Calculated properties

PBE run on TiN (titanium nitride) finished: formation energy = -1.74 eV per atom [observed: formation enthalpy -80.5 kcal/mol (face-centred cubic)]
MACE-MPA-0 (machine-learned potential) run on Ba₂PNbO₆ (space group P4/mmm) (remark: doubtful: it relaxed to a cell whose proportions differ from the given one's by over 8%) finished: formation energy = -2.44 eV per atom
SCAN run on CaAl2ZrO6 (space group P4/mmm) finished: formation energy = -3.33 eV per atom
PBE+U run on Fe₂NaKF₇ (space group Imm2) finished: formation energy = -2.84 eV per atom
PBE+D3 run on GeO2 (space group I41/amd) finished: formation energy = -1.62 eV per atom [observed: GeO2 (phase not stated): formation enthalpy -538 kJ/mol (298 K)]
rSCAN run on CaPbF4 (space group P4/mmm) (remark: doubtful: it includes the strain energy of another functional's geometry) finished: formation energy = -3.37 eV per atom
PBEsol run on NbVTi2Si4 (space group Pmmm) finished: formation energy = -0.50 eV per atom
PBE run on LaYO₃ (lanthanum yttrium oxide) (space group P3m1) (remark: doubtful: it includes the strain energy of another functional's geometry) finished: formation energy = -3.42 eV per atom
PBEsol run on AgW₃ (space group Cmmm) finished: formation energy = 0.32 eV per atom
rev-vdW-DF2 run on GeBi₂Sb₂Te₇ (space group P3̄m1) finished: formation energy = -0.16 eV per atom
PBEsol run on tetragonal strontium stannate (remark: doubtful: it includes the strain energy of another functional's geometry) finished: formation energy = -2.34 eV per atom
r2SCAN run on Os₂P₂NI (space group Pc) (remark: doubtful: it includes the strain energy of another functional's geometry) finished: formation energy = 0.37 eV per atom
PBE+D3(BJ) run on Sn₃S₄Se₂ (space group P3̄m1), P-3m1 order with 33% unlike pairs finished: formation energy = -0.48 eV per atom
PBEsol run on Mo3O (space group P-31c) finished: formation energy = -0.33 eV per atom
PBEsol run on In2Ag3Bi2 (space group C2/m) (remark: doubtful: it includes the strain energy of another functional's geometry) finished: formation energy = 0.10 eV per atom
PET-OMat-S (machine-learned potential) run on Co₃GeSnS₂ (space group R3̄m) finished: formation energy = -0.32 eV per atom
PBE run on ordered PbZr₀.₅Ti₀.₅O₃ (space group P4mm) finished: formation energy = -2.54 eV per atom
MACE-MPA-0 (machine-learned potential) run on CoAl (space group P213) finished: formation energy = -0.44 eV per atom [observed: CoAl (CsCl type, Pm-3m): formation enthalpy -26.4 kcal/mol]
PBE run on ordered Zn₀.₂₅Cd₀.₇₅O (space group Pm3̄m) finished: formation energy = -1.02 eV per atom
MACE-MPA-0 (machine-learned potential) run on SnLiSr (space group P6₃/mmc) finished: formation energy = -0.53 eV per atom
PBE run on GaRbSiO₄ (space group P6₃) finished: formation energy = -2.34 eV per atom
PBEsol run on IrCoHfSi₂ (space group Cmme) finished: formation energy = -0.86 eV per atom
PET-MAD-S 1.6 (machine-learned potential) run on TiSi₂C₃ (space group P3m1) finished: formation energy = -0.26 eV per atom
AM05 run on NiCoP₂ (space group P4/mmm) finished: formation energy = -0.20 eV per atom
PET-OMat-S (machine-learned potential) run on NiTe₂ (nickel ditelluride) (space group P6₃/mmc) (remark: doubtful: it includes the strain energy of another functional's geometry) finished: formation energy = -0.09 eV per atom [observed: NiTe2 (P-3m1): formation enthalpy -21 kcal/mol (298 K)]
PBE+U run on Ni₂MnNa₃O₆ (space group C2/m) finished: formation energy = -1.64 eV per atom
SevenNet-l3i5 (machine-learned potential) run on CrZrHfN₃ (space group P3m1) (remark: not the ground state) finished: formation energy = -1.22 eV per atom
LDA run on Zn₂Sc (space group I4₁/amd) (remark: doubtful: it includes the strain energy of another functional's geometry) finished: formation energy = -0.25 eV per atom
r2SCAN run on AgAu₂Ge (space group P6̄m2) (remark: doubtful: it includes the strain energy of another functional's geometry) finished: formation energy = 0.14 eV per atom
PBEsol run on In₆N₅As (space group Cm) (remark: doubtful: it includes the strain energy of another functional's geometry) finished: formation energy = -0.05 eV per atom
PET-OMAD-S+D3(BJ) (machine-learned potential) run on Al3P2As (space group Imm2) finished: formation energy = -0.46 eV per atom
PBEsol run on NiCoSi₄ (space group R3̄m) finished: formation energy = -0.55 eV per atom